{"compound": "bare Pt(111)", "system": "HfCl4 adsorbed on a full inhibitor layer of bis(dimethylamino)dimethylsilane (bound by SiMe2(NMe2)2 → SiC6H17N2* + ½ H2; 1.2 per nm²), 1.67 nm² cell", "method": "r2SCAN+rVV10", "shortest distance from the molecule's Cl to the surface's Pt [Å]": 2.48, "shortest distance from the molecule's Hf to the surface's Pt [Å]": 2.68, "height of the precursor's Hf relative to the undisturbed layer's topmost non-H atom [Å]": -2.4, "q_Bader of the adsorbed molecule [e]": -0.15}